Si (Fd-3m, No. 227), sulfur replacing silicon at the Shockley partial of 90° character, Burgers vector 1/6⟨112⟩, line along ⟨110⟩, glide plane (111), core structure: glide set, with the single-period reconstruction, one defect per 15.4 Å of line by HSE06 on r2SCAN geometries (remark: the same calculation in r2SCAN missed its lab check; the clean core has a lower form, which was corrected for) -> binding energy to the dislocation (positive if they attract, Fermi level at mid-gap, charge 0 at the core and +1 in the bulk) 1.46 eV, binding energy to the dislocation (positive if they attract, charge +1) 1.30 eV, binding energy to the dislocation (positive if they attract, charge 0) 1.81 eV
amorphous In-Ga oxide (In:Ga = 1:2), O atom (bonded to 1 In and 2 Ga; 2.83 Å from the defect) at interstitial H (charge -1; as H on metal; nearest metals Ga at 1.7 Å, In at 2.1 Å, Ga at 2.5 Å, Ga at 3.1 Å and Ga at 3.4 Å) by r²SCAN (remark: not checked against measurements; a learned potential made the glass; usually not the lowest form at this charge; without the cell's charged background, about 0.2 eV higher per unit of positive charge; with the core hole its sign may differ) -> initial-state O 1s binding-energy shift (relative to its element's mean in the defect-free film) -0.52 eV, initial-state O 1s binding-energy shift (relative to the same atom without the defect) -0.03 eV
an O vacancy with added 2 F near the interface of amorphous Al2O3 on amorphous SiO2, 1.7 Å into the amorphous SiO2 from interface 1 by HISS (remark: one site in one model; shallow levels aren't counted; includes a wider rearrangement of the stack; its depth differs with its charge) -> stable charge with the Fermi level at the VBM of amorphous Al2O3 2 e, stable charge with the Fermi level at the CBM of amorphous Al2O3 0.00 e
W_Ni substitutional defect at the (101) twin boundary of MnP-type NiSi, solute coverage 0.99 atoms/nm² by PBEsol + Landauer transport (remark: the same calculation in r2SCAN missed its lab check on pure metals' clean boundaries; a lower structure may exist; may not be converged) -> specific resistance added to the clean boundary's 0.31 fΩ m², specific resistance 1.92 fΩ m², mean electron reflection probability 54.8 %, Landauer conductance per area 0.2857 ×10¹⁵ S/m²
near-interface Ge dangling bond with two Si and one Ge back-bonds at SiO2 on strain-relaxed Si0.5Ge0.5(001), 0.5 Å into the Si0.5Ge0.5 from interface 2, total charge 0, reaction: Ge• + H2 → Ge-H + H by RPBE (remark: one path at one site in one model; the same calculation in HSE06 missed its lab check) -> reaction energy from separated reactants to separated products 1.50 eV
β-Si3N4(0001) with 6.0 F and 6.0 NH per nm², C atom (in C4H10Al; bonded to 3 H and C; one of 2 alike) of reacted AlEt3 (split into C4H10AlF (with F from the slab, on F) and C2H5 (on Si)), coverage 0.67 per nm² by HSE06 ΔSCF on r2SCAN+rVV10 geometries (remark: not checked against measurements; other products may be lower) -> core-level C 1s binding-energy shift (relative to C bonded to 3 H and C in gaseous AlEt3) -0.51 eV
Sn–O bond-breaking step in the wet etching of SnO2 (modeled by the Sn(OH)3-OSn(OH)3 cluster) by CH3COOH(aq), 3 additional explicit water molecules, 1 M etchant, pathway in which the metal first binds the incoming group by ωB97M-V/C-PCM//B3LYP-D4 (remark: this method missed its lab check; includes the metal's uptake of water; the metal may hold too few waters; forms with a further bridge, which can be much lower, were left out) -> Gibbs energy of the reactant complex relative to the separated reactants (25 °C) -90.9 kJ/mol, Gibbs energy of the first transition state relative to the separated reactants (Sn-O forms, 25 °C) -74.6 kJ/mol, Gibbs energy of the intermediate relative to the separated reactants (with the bond whole and a new group other than water on the metal, 25 °C) -116.3 kJ/mol, Gibbs energy of the second transition state relative to the separated reactants (Sn-O breaks and H transfer, 25 °C) -68.1 kJ/mol, Gibbs energy of the product complex relative to the separated reactants (25 °C) -101.2 kJ/mol
monoclinic ZrO2, (F_O + Y_Zr) complex, charge -1, spin 1/2, on the O site with 3 Zr at a mean 2.09 Å, about C1 symmetry, nucleus: Zr with 7 O at 2.08 to 2.26 Å, 3.24 Å from the atom with the most spin by HSE06 -> net spin on the atom (in its Voronoi cell) 0.167 electrons, net s spin on the atom (in its PAW sphere) 0.012 electrons, net p spin on the atom (in its PAW sphere) 0.001 electrons, net d spin on the atom (in its PAW sphere) 0.116 electrons, net f spin on the atom (in its PAW sphere) 0.001 electrons
short-circuited IrO2(100)/Hf0.5Zr0.5O2(001)/IrO2(100) capacitor with a polar Pca2_1 film and O-terminated electrodes, 8 cation planes thick, ordered alloy, rutile IrO2 strained to fit the film, abrupt single-domain model, polarization counted from cubic fluorite, with 1/2 O added for each outermost cation at its top interface, polarized toward the top interface, planes counted from the interface that the polarization points away from by r2SCAN+rVV10 (remark: not checked against measurements; an electrode reconstructed) -> density of states at the Fermi level in cation plane 7 0.0038 per eV per cation, density of states at the Fermi level in cation plane 8 0.042 per eV per cation
amorphous In-Zn oxide (In:Zn = 5:1), In atom (bonded to 6 O; 3.76 Å from the defect) at an O vacancy holding one H (charge -1; as H on metal; the missing O was bonded to 4 In; nearest metals In at 2.0 Å, In at 2.2 Å, In at 2.3 Å, In at 2.4 Å and Zn at 3.3 Å) by r²SCAN (remark: such values missed their lab check, which had only other elements; a learned potential made the glass; it may ionize in a larger cell; metals trap two of the electrons, and in HSE06 such forms are almost never as stable as charge +1) -> quadrupole coupling C_Q of ¹¹⁵In 169 MHz, field-gradient asymmetry η 0.49
SiO2 on (1-100)-oriented GaN, Si atom (bonded to 4 O at 1.60 to 1.75 Å; 2.7 Å from the defect's centre; 2.7 Å into the amorphous SiO2 from the interface) at an O vacancy (charge +2; 4.3 Å into the amorphous SiO2 from the interface) in a stack by r2SCAN ΔSCF on HSE06 geometries (remark: atoms' shifts narrowly missed their lab check; one small model of the interface; the frozen core made Si's shifts 12% too large in test molecules) -> core-level Si 2p binding-energy shift (relative to the mean line inside the amorphous SiO2 without the defect) 1.52 eV
wurtzite AlN (P63mc), Hf on Al's site next to Zn on Al's site, charge -1, spin 1/2, about Cs symmetry, nucleus: Zn with 4 N at 2.00 to 2.05 Å, part of the defect, 3.05 Å from the atom with the most spin by r2SCAN on HSE06 geometries -> net spin on the atom (in its Voronoi cell) 0.000 electrons
a 6-atom Sn cluster on bare C54-TiSi2(001), lowest form found, unreacted with the surface by RPBE (remark: the same calculation in r2SCAN+rVV10 missed its lab check; rests on an intact structure that is metastable against reacting with the surface; the thin slab distorts; the surface is metastable, as it has a lower form) -> energy to detach one atom as an isolated adatom -0.05 eV, energy to split into adsorbed clusters of 3 and 3 atoms 0.22 eV
a-InGaZnO4 cooled at a rate of 3 × 10¹² K/s, O atom (bonded to 2 In and 2 Ga at 1.89 to 2.25 Å), melt-quench model no. 6, without defects by r²SCAN (remark: such values missed their lab check; a learned potential made the glass) -> quadrupole coupling C_Q of ¹⁷O -2.40 MHz, field-gradient asymmetry η 0.88
bare InAs(111)B-(2×2), reaction Ga(C2H5)3(g) → Ga(C2H5)2* + C2H5* (dissociative adsorption) at two atoms of one trimer (bare As and bare As), in-plane supercell area 1.92 nm² by ωB97M-V//r2SCAN+rVV10 (remark: r2SCAN+rVV10 missed its lab check on barriers) -> activation barrier (from the adsorbed state) 1.64 eV, transition-state energy (relative to the separated reactants) 0.68 eV, overall barrier (largest rise from any state to a later one) 1.64 eV
polar orthorhombic (Pca21) Hf0.5Zr0.5O2 with uncompensated vacancies on 3.12% of the O sites, (111) film at 0% biaxial strain, one quasi-random Hf16Zr16O62 cell, uniform polarization reversal with oxygen crossing the cation planes, through Pbcm by r²SCAN (remark: the same calculation in r2SCAN+rVV10 missed its lab check; real films switch at far lower fields) -> intrinsic coercive field from the path's steepest slope (forward) 15.7 MV/cm, intrinsic coercive field from the path's steepest slope (backward) 15.7 MV/cm
Ge4Se3S (P-1), Ti on Ge's site, an ordered alloy, on the 2i site with 1 S + 2 Se neighbours at a mean 2.53 Å, with chemical potentials relative to the elements of 0 eV for Ti and 0 eV for Ge by r2SCAN+rVV10 with HSE06 band edges (remark: not checked against measurements) -> formation energy with Fermi level at valence band top (charge +2) -1.89 eV, formation energy with Fermi level at valence band top (charge +1) -1.91 eV, formation energy with Fermi level at valence band top (charge 0) -1.25 eV, formation energy with Fermi level at valence band top (charge -1) -0.05 eV, formation energy with Fermi level in mid gap -1.25 eV
*BH3 → *BH2 + *H on Ru(0001) predosed with chlorine to 6.9 atoms nm⁻², slab cell with a surface area of 1.02 nm² by harmonic transition-state theory on optB88-vdW//rev-vdW-DF2 (remark: the same calculation in rev-vdW-DF2 missed its lab check on clean surfaces' barriers; the saddle has no imaginary mode on a rigid slab; any barrier to entering the layer is left out; the saddle is mainly another motion than the bond's breaking) -> log10 of the reaction probability per collision from the gas (300 °C, if the layer doesn't block it) 0.0
amorphous 2:3:1 indium-gallium-zinc oxide, O atom (bonded to 1 In and 2 Ga; to 2 In and 2 Ga without the defect; 2.22 Å from the defect) at an O vacancy holding two H (charge +2; as one H on metal and a hydroxyl; the missing O was bonded to 2 In and 2 Ga; nearest metals Ga at 1.9 Å, Ga at 2.4 Å, In at 2.5 Å, In at 3.0 Å and In at 3.4 Å) by HSE06 on r2SCAN geometries (remark: such values missed their lab check; a learned potential made the glass) -> quadrupole coupling C_Q of ¹⁷O 5.67 MHz
P at the coincidence boundary between Cu (111) and hexagonal wurtzite AlN (000-1) terminated by N, 0.72 nm² of interface per solute atom, surface cell ratio 13:9, relative rotation 13.9°, residual AlN strain -2.2% / -2.2% by r²SCAN (remark: this method missed its lab check; an idealized interface, with no sites tried inside the AlN; the cell's two interfaces act on each other across the thin layer; the fracture surfaces are metastable; the conductor would break within itself first; includes a transfer of charge that parted faces wouldn't have) -> Rice-Wang change in the work of separation per solute atom (negative if embrittling) (solute on the AlN fracture surface) -3.02 eV, change in the work of separation per area (solute on the AlN fracture surface) -0.67 J/m²
protonolysis reaction W(CH3)4(OH)2(g) + H2O(g) → W(CH3)3(OH)3(g) + CH4(g) by r2SCAN-D4//ωB97X-D3(BJ) (remark: the same calculation in ωB97M-V missed its lab check on transition metals' reaction enthalpies) -> reaction enthalpy at 298 K -131.6 kJ/mol
surface Al(CH3)3 splitting into Al(CH3)2 and CH3, all adsorbed, on Al/Sc-terminated Al3Sc(111) precovered with 4.3 N(CH3)2 per nm², slab cell with a surface area of 1.16 nm² by r2SCAN+rVV10//rev-vdW-DF2 (remark: the same calculation in rev-vdW-DF2 missed its lab check on clean surfaces' barriers; the saddle has no imaginary mode on a rigid slab; the layer rearranges into a higher form than its reference, and a lower one may exist; the barrier may be too low, as DFT didn't follow the whole path) -> reverse activation barrier from the separately adsorbed products 1.33 eV, energy of the transition state relative to the gas-phase reactant 0.28 eV
hydroxylated m-HfO2(-111) slab carrying 2.3 terminal OH and 2.3 bridging OH groups per square nanometre, reaction O-H* + NbCl5 → O-NbCl4* + HCl (first ligand exchange), A_cell = 1.31 nm² by rev-vdW-DF2//r2SCAN+rVV10 (remark: not checked against measurements; other bonds change too) -> reaction energy (from the separated reactants to the adsorbed products, before desorption) -1.98 eV
amorphous In-Ga-Zn oxide (In:Ga:Zn = 2:1:2), O atom (bonded to 3 In and 1 Ga; 2.81 Å from the defect) at an O vacancy holding one H (charge -1; as H on metal; the missing O was bonded to 2 In and 1 Ga; nearest metals Ga at 1.6 Å, In at 1.6 Å, In at 2.8 Å, Ga at 3.2 Å and Zn at 3.5 Å) by HSE06 on r2SCAN geometries (remark: such values missed their lab check; a learned potential made the glass; it may ionize in a larger cell; metals trap two of the electrons, and in HSE06 such forms are almost never as stable as charge +1) -> quadrupole coupling C_Q of ¹⁷O 1.87 MHz